{"formula": "Pb5 Po2 S3", "sg": "No. 166", "xc": "r2SCAN+rVV10", "net moment [μB/atom]": 0.00}
{"formula": "Mg5P2Te2", "sg": "P-4m2", "xc": "r2SCAN+rVV10", "volume [Å³/atom]": 26.7}